We ran GGA-PBEsol on ZrZn [Pm-3m] (remark: doubtful) and found that its e-ph coupling constant is 0.107 and its electronic MFP λ_e (T = 300 K) is 16.09 nm.